Simulation summary

At the DFT-PBEsol level, C5HfNb2Si2 in R3m, #160 (-4.5% biaxial strain in (0001), no Poisson relaxation) shows a density of electronic states g(E) within roughly 0.2 eV on either side of the Fermi level of 0.402 states/eV per atom, an elastic strain energy of 80.06 meV atom⁻¹ and a direction-averaged in-plane stress σ_ip (positive for tension) of -24.20 GPa.
According to GAM, Br6ScTi in R-3, #148 has a theoretical energy gap of 0.00 eV.
At the DFT (r2SCAN) level, GaP2Zr6 in P-62m, #189 (+3% biaxial strain parallel to (0001)) shows an ε_⊥ (normal to the (0001) plane) of -2.477 %.
According to DFT (r2SCAN), AuCu2GaLu4 in R-3m, #166 (in the unit cell of Sc4AuCu2Ga) has a bulk modulus B of 141 GPa.
According to hybrid DFT (HSE06), Fe8P2Sb5As in Cm has a density of electronic states g(E) within roughly 0.4 eV on either side of the Fermi level of 0.312 states/eV per atom, a spin polarisation of the electronic states near the Fermi level of 8.60 % and a maximum local spin moment of 2.471 μB.
At the r²SCAN+D3(BJ) level, PtTe4V in P2/m, #10 shows an average V-site bond length (6 nearest neighbors) of 2.734 Å.
At the r²SCAN+SOC level, BiGa2Sr2 in Cmmm, #65 (+3% biaxial strain parallel to (001)) shows a volume per atom of 30.2 A^3/atom.
At the PBEsol+DMFT level, ordered LaRhSi0.5Ge0.5N in Imma, #74 shows a maximum PM-phase persistent d-shell moment of 0.011 μB, a largest unscreened (instantaneous) d-shell local moment of 1.168 μB and a quasiparticle mass renormalization of 1.029.
At the DFT-PBEsol level, BaIO6Tl in P312, #149 shows an E_f of -1.25 eV/atom.
At the DFT (r2SCAN) level, BaCaInO6Ru in F-43m, #216 (in the unit cell of BaCaRuAlO6) shows a maximum local spin moment of 1.682 μB.
At the DFT-PBEsol level, Hf4Ga3Al in Pmm2 shows a density of electronic states g(E) within roughly 0.2 eV on either side of the Fermi level of 0.553 states/eV per atom, a polycrystalline shear modulus in the Voigt-Reuss-Hill approximation of 67.57 GPa, a VRH Young's modulus of 172.5 GPa, a ν_VRH of 0.276, a v_L (polycrystal) of 4.506 km s⁻¹ and an aggregate shear-wave velocity V_S of 2.505 km s⁻¹.
At the PBE0 level, Si2HCl5 in P21/c shows a theoretical energy gap of 6.87 eV.
At the DFT (r2SCAN) level, ordered Pb2CdSe1.5Te1.5 in Cm, #8 shows an E_f of -0.54 eV/atom.
At the DFT-PBEsol level, Mg2HfGa in P4/mmm shows a volume per atom of 18.8 A^3/atom.
At the rVV10 level, Pt2SSe5V in P3m1, #156 (in the unit cell of TaPt2SSe5) shows a mean nearest-neighbor separation of 2.539 Å and an average V-site bond length (6 nearest neighbors) of 2.580 Å.
At the rev-vdW-DF2 level, S3Sb4 in R-3m, #166 (-2% biaxial strain parallel to (0001)) shows a volume per atom of 25.8 A^3/atom.
According to DFT-PBEsol, Ca2Cu2O2S2Zn in I4/mmm, #139 (+3% biaxial strain parallel to (100)) has an electron band mass of 0.20 m0.
At the DFT-PBEsol level, HLaSe in P-6m2, #187 (in the unit cell of LuSeH) shows a theoretical E_g (direct) of 1.663 eV.
At the DFT (r2SCAN) level, NbO5V in P4/nmm, #129 shows an elastic constant C33 of 110.5 GPa, an elastic constant C44 of 39.03 GPa, a ν_VRH of 0.282, a v_L (polycrystal) of 6.439 km s⁻¹, an aggregate shear-wave velocity V_S of 3.547 km s⁻¹ and a Debye temperature from elastic constants of 495.6 K.
At the DFT (LDA) level, CoNiAg2 in P-6m2 shows a density of electronic states g(E) within roughly 0.2 eV on either side of the Fermi level of 1.185 states/eV per atom, a spin polarisation of the electronic states near the Fermi level of -61.38 % and a maximum local spin moment of 1.699 μB.
At the vdW-DF level, H7Rb3Si in P4/mbm, #127 (remark: doubtful: it includes the strain energy of another functional's geometry) shows an E_f of -0.32 eV/atom.
According to BLYP, Co3Ge2S2 in R-3m, #166 has a density of electronic states g(E) within roughly 0.2 eV on either side of the Fermi level of 0.626 states/eV per atom, a spin polarisation of the electronic states near the Fermi level of 40.26 % and a maximum local spin moment of 0.317 μB.
According to optPBE-vdW, Ag3Ca2O6Ru in C2/m, #12 has a net spin moment of 0.24 μ_B/atom.
At the DFT (LDA) level, ordered Ta0.6Nb0.4C in Immm, #71 shows a density of electronic states g(E) within roughly 0.2 eV on either side of the Fermi level of 0.336 states/eV per atom.
According to DFT (r2SCAN), FeO3Sb in Pnma, #62 (remark: not the ground state) has a 589 nm reflectivity of 19.07 %, an optical constant n at 589 nm of 2.313, an extinction coefficient κ (λ = 589 nm) of 0.675, an optical constant n at 193 nm of 2.151 and an extinction coefficient κ (λ = 193 nm) of 1.655.
According to DFT-PBEsol, Bi2InSe4 in Pbam, #55 (in the unit cell of InBi2S4) has a density of electronic states g(E) within roughly 0.4 eV on either side of the Fermi level of 0.370 states/eV per atom.
According to DFT-PBEsol, Zn2PAs3 in Cmc21 has an electron band mass of 0.35 m0.
At the DFT (r2SCAN) level, Cd2GaLiTe4 in I-42m, #121 shows an E_f of -0.66 eV/atom.
At the DFT (r2SCAN) level, FePd2Se2 in Ibam shows a density of electronic states g(E) within roughly 0.2 eV on either side of the Fermi level of 0.541 states/eV per atom, a spin polarisation of the electronic states near the Fermi level of 5.83 % and a maximum local spin moment of 2.813 μB.
According to r²SCAN+D3(BJ), MgGeN2 (magnesium germanium nitride) in R-3m, #166 (+0.5% strain applied along the [1-100] axis) has an elastic strain energy of 0.313 meV atom⁻¹ and a uniaxial normal stress (compression negative) of 2.143 GPa.
According to DFT-PBEsol, LiNbPbRu in F-43m, #216 has a mass per unit volume of 10.59 g/cm^3, a mean nearest-neighbor separation of 2.750 Å, an a-axis lattice constant of 6.350 Å and an average Pb-site bond length (8 nearest neighbors) of 2.750 Å.
At the MACE-MPA-0 (machine-learned potential) level, CoPdRhV in Pmmm, #47 shows an E_f of -0.20 eV/atom.